First-principles data

According to LAK + defect scattering theory, off-center N on Si's site in ZrSi2 (space group Cmcm) (the 4c Si site whose nearest neighbor is Si at 2.39 Å) (remark: not checked against measurements) has a residual resistivity in the dilute limit (averaged over directions) of 31.1 μΩ cm per at.%.
According to r2SCAN + defect scattering theory, Si(Ag) in elemental silver (space group Fm-3m) has a residual resistivity in the dilute limit of 5.49 μΩ cm per at.%.
At the RPBE + defect scattering theory level, Nᵢ in nickel monosilicide (space group Pnma) (remark: not checked against measurements) shows a residual resistivity in the dilute limit (averaged over directions) of 22.2 μΩ cm per at.%.
At the RPBE + defect scattering theory level, Fe on Nb's site in Nb (space group Im-3m) (remark: it's magnetic in only some functionals) shows a residual resistivity in the dilute limit of 1.92 μΩ cm per at.%.
At the PBEsol + defect scattering theory level, interstitial Cl in CoSi2 (space group Fm-3m) (remark: not checked against measurements; a host atom left its site as it relaxed; may depend on the cell's size) shows a residual resistivity in the dilute limit of 19.1 μΩ cm per at.%.
According to LAK + defect scattering theory, Nᵢ in copper dialuminide (space group I4/mcm) (remark: not checked against measurements) has a residual resistivity in the dilute limit (averaged over directions) of 10.7 μΩ cm per at.%.
At the LAK + defect scattering theory level, vanadium on the silicon site in titanium disilicide (space group Fddd) (a < b < c axis setting) (remark: not checked against measurements) shows a residual resistivity in the dilute limit (averaged over directions) of 24.2 μΩ cm per at.%.
At the PBEsol + defect scattering theory level, Al vacancy in RhAl (space group Pm-3m) (remark: not checked against measurements; may not be converged with the cell's size) shows a residual resistivity in the dilute limit of 4.65 μΩ cm per at.%.
At the LAK + defect scattering theory level, oxygen displaced off-center from the silicon lattice site in pentatitanium trisilicide (space group P6₃/mcm) (remark: not checked against measurements; only the initial slope, as a whole at.% may add far less) shows a residual resistivity in the dilute limit (averaged over directions) of 52.6 μΩ cm per at.%.
At the PBEsol + defect scattering theory level, chlorine displaced off-center from the scandium lattice site in scandium monosilicide (space group Cmcm) (remark: not checked against measurements) shows a residual resistivity in the dilute limit (averaged over directions) of 49.4 μΩ cm per at.%.
At the RPBE + defect scattering theory level, B on Si's site in WSi2 (space group I4/mmm) (remark: not checked against measurements; only the initial slope, as a whole at.% may add far less; may not be converged with the cell's size) shows a residual resistivity in the dilute limit (averaged over directions) of 7.50 μΩ cm per at.%.
According to LAK + defect scattering theory, Si(W) in pentatungsten trisilicide (space group I4/mcm) (Wyckoff position 4b (W)) (remark: not checked against measurements; spin-orbit coupling would change it) has a residual resistivity in the dilute limit (averaged over directions) of 31.5 μΩ cm per at.%.
At the RPBE + defect scattering theory level, Va(Al) in tantalum trialuminide (space group I4/mmm) (Al site, Wyckoff position 4d, Al3Ti-type (D0_22)) (remark: not checked against measurements; only the initial slope, as a whole at.% may add far less; may not be converged with the cell's size; spin-orbit coupling would change it) shows a residual resistivity in the dilute limit (averaged over directions) of 43.4 μΩ cm per at.%.
According to PBEsol + defect scattering theory, Ru(Al) in zirconium trialuminide (space group I4/mmm) (Al 4c site, D0_23 structure) (remark: not checked against measurements) has a residual resistivity in the dilute limit (averaged over directions) of 49.1 μΩ cm per at.%.
At the r2SCAN + defect scattering theory level, Pt on Ni's site in NiAl (space group Pm-3m) (remark: not checked against measurements; spin-orbit coupling would change it) shows a residual resistivity in the dilute limit of 0.912 μΩ cm per at.%.
According to RPBE + defect scattering theory, fluorine displaced off-center from the aluminum lattice site in Al1 Cu1 (space group C2/m) (Al sublattice 2d, lattice parameter β = 125°) (remark: not checked against measurements) has a residual resistivity in the dilute limit (averaged over directions) of 16.6 μΩ cm per at.%.